DFT results

Calculations on a sheet of TaWS2Se2 [Cm] (1 layer) with r²SCAN yield a density of states within about 0.2 eV of the Fermi level of 0.540 states/eV per atom.
With LDA, we obtain for W_Mg^× in double perovskite strontium magnesium tungstate [I4/m, No. 87] (cell size N_atoms = 40) (remark: doubtful: the moment doesn't fit the electron count, so bands are partly filled on this k-mesh) a net spin moment of the cell of 1.233 μB and a largest spin moment on one atom of 0.303 μB.
Calculations on the zinc-blende SiGe (110) surface (slab thickness 7.9 Å, H-passivated) with HSE yield an ionization potential of 5.05 eV.
Calculations on the monoclinic PbSnTe2 (010) surface [C2/m, No. 12] (9.2 Å thick film) with r2SCAN+rVV10 yield an electron affinity of 3.88 eV.
Calculations on the triclinic PdBiSb (001) surface [P-1, No. 2] (12.6 Å thick film) with LDA yield a work function of 4.15 eV.
Calculations on Na2TaNbO6 [R3] with SevenNet-l3i5+D3(BJ) (machine-learned potential) yield a formation energy of -2.58 eV/atom.
Calculations on a 2D sheet of 1T-titanium(IV) selenide [P-3m1, No. 164] (1-layer-thick film) with rSCAN yield a density of states within about 0.2 eV of the Fermi level of 0.277 states/eV per atom.
Calculations on the (11-20) surface of RhCo [P-6m2] (7.9 Å film) with SevenNet-l3i5 (machine-learned potential) yield a surface energy of 2.00 J/m2.